| crystal | symmetry | case | method | remark | substitution energy [eV] |
|---|---|---|---|---|---|
| orthorhombic Hf2TiNbSi8 | C222 | Sc_Hf defect, 1 in 8 | PET-OMAD-S (machine-learned potential) | - | 0.41 |
| orthorhombic Zr2TiGeO8 | C222 | Nb_Ti defect, 1 in 4 | DFT (PBEsol) | - | 1.90 |
| tetragonal Ca2Pd9Bi | P4/mmm | Pt_Pd defect (site 1 of 4), 1 in 18 | MS-B86bl | doubtful: it includes the strain energy of another functional's geometry | 0.27 |
| rhombohedral Y2ScInN4 | R3m | Al_In defect, 1 in 4 | DFT (r2SCAN) | - | -1.65 |
| La2Ir4ZnGe3 | P-4m2 | Hg substituting for Zn, 1 in 4 | r2SCAN+SOC | doubtful: it includes the strain energy of another functional's geometry | 1.19 |
| cubic Ca3AlO | Pm-3m | Na_Ca defect, 1 in 24 | DFT (LDA) | doubtful: it includes the strain energy of another functional's geometry | 1.26 |
| orthorhombic TaW3S8 | Imm2 | P_S defect (site 4 of 4), 1 in 16 | HSE06+D3(BJ) | doubtful: it includes the strain energy of another functional's geometry | 2.26 |
| tetragonal MgZnSi2P4 | I-4 | As_P defect, 1 in 16 | BEEF-vdW | doubtful: it includes the strain energy of another functional's geometry | 0.37 |
| fluorite-type PtSn2 | - | Cd_Pt defect, 1 in 8 | PET-OMat-S (machine-learned potential) | - | 2.04 |
| hexagonal ZrPd2Sb | P6_3/mmc | Ge_Sb defect, 1 in 8 | DFT (r2SCAN) | - | 0.08 |
| tetragonal Ba2Ca2SbBiS | I4mm | N_S defect, 1 in 5 | r2SCAN+SOC | doubtful: it includes the strain energy of another functional's geometry | 2.08 |
| trigonal Hf3Sn2S3Se7 | P3m1 | Cl_S defect (site 2 of 3), 1 in 9 | r2SCAN+D3(BJ) | - | 0.17 |
| orthorhombic In8PAs3Sb4 | Pmm2 | Si_In defect (site 8 of 8), 1 in 16 | hybrid DFT (HSE06) | doubtful: it includes the strain energy of another functional's geometry | 1.49 |
| cubic Ag3VTe4 | P-43m | As_Te defect, 1 in 16 | r2SCAN+SOC | doubtful: it includes the strain energy of another functional's geometry | 0.82 |
| cubic MgSc2In | Fm-3m | Zn_Mg defect, 1 in 8 | PET-OMat-S (machine-learned potential) | - | -0.50 |
| beta-HgS | - | As_Hg defect, 1 in 27 | hybrid DFT (HSE06) | doubtful: it includes the strain energy of another functional's geometry | 1.62 |